Compound	System	Method	Remark	Result
gas-phase reaction CH3CH2OH + SiH(OSiH3)3 → H2 + Si(OSiH3)3(OCH2CH3)	second reactant: a molecular model of a hydride; surface modeled: silica	ωB97X-D3(BJ)	-	activation entropy at 298 K and 1 bar relative to the separated reactants on the singlet surface -189.2 J/(mol K); zero-point energy of the singlet transition state relative to the separated reactants -4.5 kJ mol⁻¹
the reaction cyclo[C(O)CH2CHCHCHCHCHCH]* → cyclo[C(O)CHCHCHCHCHCHCH]* + H* on Cu(111)	-	rev-vdW-DF2	this method missed its lab check	transition-state energy relative to the adsorbed reactant 1.10 eV; transition-state energy relative to the gas-phase reactant -0.07 eV
fragmentation of adsorbed Al(CH3)F into AlF and CH3 adspecies on Al-terminated Al3Ta(110)	-	harmonic transition-state theory on optB88-vdW//rev-vdW-DF2	the same calculation in rev-vdW-DF2 missed its lab check on barriers; the saddle has no imaginary mode on a rigid slab	log10 of the forward rate constant in s⁻¹ at 200 °C 3.7; log10 of the forward rate constant in s⁻¹ at 300 °C 5.3; log10 of the forward rate constant in s⁻¹ at 400 °C 6.5; log10 of the backward rate constant in site⁻¹ s⁻¹ at 300 °C and unit coverages 11.4
bare RuAl(110) surface	S atom (bonded to 2 Ru and Al of the surface) of adsorbed atomic S, θ = 1.00 nm⁻²	r2SCAN ΔSCF on r2SCAN+rVV10 geometries	not checked against measurements	sulfur 2p3/2 core-electron binding energy shift (ΔCEBE) from S bonded to 2 H in gaseous H2S, after addition of the work function of the surface without adsorbate -4.15 eV; sulfur 2p3/2 chemical shift (initial-state part, relative to sulfur bonded to 2 H in H2S vapour, after adding the work function of the surface without adsorbates) 0.63 eV; screening contribution to the S 2p3/2 binding energy shift with respect to S bound to 2 H in gaseous H2S, with the work function of the adsorbate-free surface added -4.78 eV